DFT results

Mo6MnFeAl4C4 [Cm] was studied in DFT (r2SCAN), where its enthalpy of formation equals -0.2 eV per atom.
Within DFT (r2SCAN), I1 S2 Sb1 Sr1 [P2₁/m, No. 11] is found to have an enthalpy of formation of -1.3 eV per atom.
Within hybrid DFT (HSE06), Ca3 In4 O9 [R32, No. 155] is found to have an enthalpy of formation of -2.1 eV per atom.
Within DFT (PBEsol), Al1 Pd1 Pt2 Ti3 Zn2 [Amm2, No. 38] is found to have an enthalpy of formation of -0.7 eV per atom.
Within DFT (PBEsol), Fe5 Ga1 [Cmmm, No. 65] is found to have an enthalpy of formation of -0.1 eV per atom.
Within TPSS, Ag1 B1 C4 N2 P2 [Cmm2, No. 35] is found to have an enthalpy of formation of 0.5 eV per atom.
Within DFT (r2SCAN), Cd3 Hg2 S4 Te1 [Imm2, No. 44] is found to have an enthalpy of formation of -0.5 eV per atom.
CdAl4SbAs2PSe [Pm] was studied in r2SCAN+D3(BJ) (remark: doubtful: it includes the strain energy of another functional's geometry), where its enthalpy of formation equals -0.6 eV per atom.
Within rVV10, a free-standing 2D crystal of Re1 S4 W1 [P1̄, No. 2] (1 layer thick) is found to have an enthalpy of formation of -0.6 eV per atom.
Within hybrid DFT (HSE06), C2 Cs1 Pt1 Rb1 [P3m1, No. 156] is found to have an enthalpy of formation of -0.1 eV per atom.
Ge2 Lu1 O7 Y1 [C2, No. 5] was studied in AM05, where its enthalpy of formation equals -2.5 eV per atom.
Al8 La1 Mg3 [P3m1, No. 156] was studied in r2SCAN+SOC, where its enthalpy of formation equals -0.1 eV per atom.
Within DFT (r2SCAN), Nb1 Pd8 Ti2 [C2/m, No. 12] is found to have an enthalpy of formation of -0.5 eV per atom.
Within MACE-MPA-0 (machine-learned potential), monoclinic BaBiO₃ [C2/m, No. 12] is found to have an enthalpy of formation of -2.0 eV per atom.
Al2 P1 Zr6 [P6̄2m, No. 189] was studied in MACE-MPA-0 (machine-learned potential), where its enthalpy of formation equals -0.6 eV per atom.
B4 Fe1 Ni4 Pd2 Ru1 [Amm2, No. 38] was studied in SevenNet-l3i5 (machine-learned potential), where its enthalpy of formation equals -0.2 eV per atom.
Within SCAN+rVV10, Hg4 Se4 Te1 Zn1 [Imm2, No. 44] (remark: doubtful: it includes the strain energy of another functional's geometry) is found to have an enthalpy of formation of -0.2 eV per atom.
Cu4Zn2SiGeSe6Te2 [Pm] was studied in PET-MAD-S 1.6 (machine-learned potential), where its enthalpy of formation equals -0.4 eV per atom.
Within hybrid DFT (HSE06), Cr1 In1 O8 Sc1 W1 [P3m1, No. 156] is found to have an enthalpy of formation of -2.1 eV per atom.
Within hybrid DFT (HSE06), tetragonal SrSnO₃ [I4/mcm, No. 140] is found to have an enthalpy of formation of -2.3 eV per atom.
Mo1 Ta1 W5 [Fmm2, No. 42] was studied in r2SCAN+SOC (remark: doubtful: it includes the strain energy of another functional's geometry), where its enthalpy of formation equals 0.0 eV per atom.
Ca1 S2 Zn1 [Pmmn, No. 59] was studied in MACE-MPA-0 (machine-learned potential), where its enthalpy of formation equals -1.3 eV per atom.
Within DFT (LDA), a sheet of SnZrO3 [R-3] (1 layer) (remark: doubtful: it includes the strain energy of another functional's geometry) is found to have an enthalpy of formation of -2.8 eV per atom.
Hf1 Ir1 Mn3 Ti3 [Pmmm, No. 47] was studied in DFT (PBEsol), where its enthalpy of formation equals -0.4 eV per atom.
Within DFT (PBEsol), Ag1 Al2 Cu1 Te4 [I4̄2m, No. 121] is found to have an enthalpy of formation of -0.3 eV per atom.
Within MS1, Al1 Pd1 Y1 [Pnma, No. 62] (remark: doubtful: it includes the strain energy of another functional's geometry) is found to have an enthalpy of formation of -1.0 eV per atom.
Within DFT (LDA), Cd2 Hg2 Mg1 Te5 [Imm2, No. 44] (remark: doubtful: it includes the strain energy of another functional's geometry) is found to have an enthalpy of formation of -0.3 eV per atom.
Within DFT (r2SCAN), Al1 Fe5 V2 [C222, No. 21] (remark: doubtful) is found to have an enthalpy of formation of -0.1 eV per atom.
Bi2 Cu2 O2 S1 Se1 [P4mm, No. 99] was studied in MACE-MPA-0+D3(BJ) (machine-learned potential), where its enthalpy of formation equals -0.8 eV per atom.
Ge1 S1 Sn1 Te1 [Pm, No. 6] was studied in SCAN+rVV10 (remark: doubtful: it includes the strain energy of another functional's geometry), where its enthalpy of formation equals -0.2 eV per atom.
Within DFT (r2SCAN), Pd12 V1 W2 [I4/m, No. 87] is found to have an enthalpy of formation of -0.1 eV per atom.
Within DFT (LDA), a free-standing 2D crystal of Ca2 Cd1 I6 [C2/m, No. 12] (1 layer thick) (remark: doubtful: it includes the strain energy of another functional's geometry) is found to have an enthalpy of formation of -1.6 eV per atom.